First-principles data

1. wurtzite InN(10-10) surface, 9.3 Å thick layer: PBE average distance from each atom to its closest neighbor 2.117 Å, extent of the slab's atomic coordinates along the surface normal 7.255 Å, smallest interatomic separation 2.061 Å
2. 4H-SiC, Bi-on-Si substitution (site 2 of 2), site fraction 1/16: r2SCAN calculated largest eigenvalue gap in the neighborhood of the Fermi level 1.570 eV, calculated gap between the highest occupied and lowest unoccupied levels 0.000 eV [lab value: undoped SiC (4H, P63mc): band gap = 3.2 eV (298 K)]
3. AuAl(1 0 0) surface (P2₁/m), 6.4 Å thick layer: PBE+D3(BJ) (remark: doubtful) mean density of states in a window of roughly ±0.2 eV centred on EF 0.372 states/eV per atom
4. H2Mg2SiO5 (Cm): HSE06@PBE calculated largest eigenvalue gap in the neighborhood of the Fermi level 6.157 eV, calculated gap between the highest occupied and lowest unoccupied levels 6.157 eV
5. ordered ZnTe₀.₂₅Se₀.₇₅ (P-43m): PBEsol hole effective mass (harmonic mean over directions) 0.196 m0, Hill-averaged shear modulus GH 27.52 GPa, aggregate Young's modulus Y (VRH) 71.74 GPa, maximum zone-centre phonon frequency ω_max of the modelled cell 205.2 1/cm, ΔH_mix relative to ZnTe (F-43m) and ZnSe (F-43m) 17.73 meV/atom, VRH Poisson's ratio 0.303
6. Pd, (001) thin film, thickness ≈ 10 Å: PBEsol mean density of states in a window of roughly ±0.2 eV centred on EF 2.179 states/eV per atom
7. alpha-GeTe(11-20) surface (R3m), 8.5 Å thick layer: PBE average distance from each atom to its closest neighbor 2.809 Å, extent of the slab's atomic coordinates along the surface normal 6.536 Å, smallest interatomic separation 2.806 Å
8. CsCl-type CsI: PBE lattice parameter a 4.668 Å, mass density 4.242 g/cc, average distance from each atom to its closest neighbor 4.043 Å, smallest interatomic separation 4.043 Å [lab value: a = 4.57 Å (CsCl type, 298 K), density = 4.51 g/cm³ (cubic, 298 K)]